Computed values

BaBiO3 [P-1], Sn substituting for Bi (site 2 of 2), 1 in 6 by LDA -> near-Fermi-level density of states (DOS, window half-width ≈ 0.4 eV) 0.129 states/eV per atom
Cu₄FeLa₄BaO₁₃ [P4/m, No. 83], neutral La vacancy defect, supercell size: 46 atoms by PBEsol -> near-Fermi-level density of states (DOS, window half-width ≈ 0.4 eV) 0.273 states/eV per atom, DOS spin polarization near E_F -11.26 %, total spin magnetic moment of the cell 8.114 Bohr magnetons, highest spin magnetic moment among all atomic sites 2.740 Bohr magnetons